Simulation summary

[r²SCAN] Pb3Y [Pm-3m, No. 221]: heat of formation = -0.4 eV per atom [experiment: formation enthalpy = -112.1 kJ/mol (direct isoperibol calorimetry)]